An O atom (neighbours In at 2.01 Å (which has 5 O), In at 2.09 Å (6 O), In at 2.11 Å (6 O)) in underdense amorphous InGaZnO$_4$ of density 4.75 g/cm³ (defect-free, quenched sample 6) was studied in r²SCAN (remark: not checked against measurements; a learned potential made the glass), where its initial-state chemical shift of the O 1s binding energy from its mean in the defect-free film equals -0.07 eV.